Calculated properties

Q: What does r2SCAN+rVV10 give for CsCe2AgSe4 (Cmcm)?
A: The band centre from the valence band top (filled shells, Ce 4f) is -0.21 eV, the electrons per atom (filled shells, Se 4p) is 4.7 and the band centre from the valence band top (filled shells, Se 4p) is -2.69 eV.

Task: estimate the DFT (r2SCAN) result for KCuP2S5 (P21/c).
Answer: band centre from the valence band top (filled shells, S 3p) -3.35 eV